Calculated properties

Formula  System  Theory  Work function [eV]
(100) MnP-type NiGe surface  10.8 Å thin film  r2SCAN  4.76